ordered Hf0.25Zr0.75O2 (P2/m, monoclinic) by DFT (PBEsol) => calculated band gap 3.66 eV
Cu2 Ir1 Zn1 (I4/mmm, tetragonal), lattice parameters set to IrRh2Zn values by DFT (PBEsol) => room-temperature resistivity 14.9 μΩ-cm
Ba4 C2 Cu1 Li1 O10 (I-42m, tetragonal), +1.5% [100] uniaxial strain, lateral dimensions fixed by r2SCAN meta-GGA => elastic strain energy 1.414 meV atom⁻¹, axial stress under uniaxial loading (tensile positive) 2.108 GPa
Al1 Mn1 (Pm-3m, cubic), -0.8% (110) biaxial strain by DFT-LDA (remark: without LO-TO splitting) => highest phonon wavenumber at q = 0 (without LO–TO splitting) 370 cm^-1
Nb2 Se6 Sr1 (C2/m, monoclinic) by HSE06 hybrid DFT => calculated minimum direct band gap 1.218 eV
C1 Sc2 Se1 (P6_3/mmc, hexagonal) by r²SCAN+D3(BJ)-ATM+SOC => N(E) within ~0.2 eV of EF 0.061 states/eV per atom
Hg4 Mg1 S1 Se1 Te3 (Cm, monoclinic) by HISS => calculated minimum direct band gap 0.587 eV, hole conductivity effective mass (directional harmonic mean) 0.321 m_e
Rb4Sr4AsPBi2 (I4mm), on the lattice of Cs4Sr4AsPBi2 by GW (G0W0@HSE06) => calculated band gap 1.21 eV
In2 Lu1 Zr3 (P-3m1, trigonal) by DFT (PBEsol) => formation energy per atom -0.28 eV per atom
Al1 C3 Ge2 N1 Sn1 (Pm, monoclinic) by DFT-LDA => volume 12.4 Å3/atom
As1 O4 Sc1 (P2_1/c, monoclinic) by DFT (PBEsol) (remark: without LO-TO splitting) => highest phonon wavenumber at q = 0 (without LO–TO splitting) 768 cm^-1
beta-InSe, uniaxial strain ε = -0.5% along [11-20] by DFT-LDA => softest optical mode frequency at q = 0 (negative if unstable) 15.09 cm^-1
Ag1 Li4 Y1 (F-43m, cubic) by PET-OMat-S (machine-learned potential) => formation energy per atom -0.01 eV per atom
Pt1 W1 Zr6 (I4/mmm, tetragonal), at a pressure of 4.5 GPa by EAM (force field) (remark: doubtful: it relaxed to a cell whose proportions differ from the given one's by over 8%; without LO-TO splitting) => highest phonon wavenumber at q = 0 (without LO–TO splitting) 216 cm^-1
Mg1 Te1 (R-3m, rhombohedral), +2% [11-20] uniaxial strain, lateral dimensions fixed by HSE06+D3 => calculated band gap 2.78 eV; vs experiment: unstrained Mg1 Te1 (zincblende, F-43m): band gap 3.4 eV (direct, low temperature)
B1 Be2 F2 Fr1 O3 (R32, rhombohedral), +2% (0001) biaxial strain by r2SCAN meta-GGA => volume 14.3 Å3/atom
Mn1 O6 Pd2 Pt1 (Cmmm, orthorhombic), +0.75% (001) biaxial strain by r2SCAN meta-GGA => net spin moment 0.45 μB/atom
Ta3ZrW2 (P4/mmm) by PET-OMAD-S (machine-learned potential) => volume 17.6 Å3/atom
γ-TiAl (P4/mmm, tetragonal), -3% [001] uniaxial strain, lateral dimensions fixed by DFT (PBEsol) => softest optical mode frequency at q = 0 (negative if unstable) 291.4 cm^-1
Cu3 Sn2 (C2/m, monoclinic) by WC => N(E) within ~0.2 eV of EF 0.298 states/eV per atom
B1 C1 K1 (P6_3/mmc, hexagonal) by PET-MAD-S 1.6 (machine-learned potential) => softest optical mode frequency at q = 0 (negative if unstable) 114.4 cm^-1
Ca2Zn3Al (Cm) by HSE06 hybrid DFT => volume 22.0 Å3/atom
Co1 Fe2 Mn2 Ni1 (P4mm, tetragonal) by MACE-MPA-0 (machine-learned potential) => G_VRH 103.9 GPa, Hill Young's modulus EH 257.6 GPa, elastic stiffness constant C11 321.9 GPa, elastic stiffness constant C12 43.99 GPa, elastic stiffness constant C13 119.5 GPa, elastic stiffness constant C33 277.2 GPa
K2 Mg1 Se4 Zn2 (C2/m, monoclinic) by DFT (PBEsol) (remark: doubtful) => hole conductivity effective mass (directional harmonic mean) 0.933 m_e